Compound	System	Functional	Remark	Transition level above valence band of 4H-SiC (+1/0) [eV]
near-interface O vacancy in the nitrided SiO₂/4H-SiC system on the polar (0001) and (000-1) faces	in amorphous SiO₂, 2.3 Å from interface 2 (nitrided SiO₂ on C-face 4H-SiC(0001̄)), site bonded to 2 Si	TASK	one site in one model; a metastable level in HSE06; the same calculation in HSE06 missed its lab check	0.01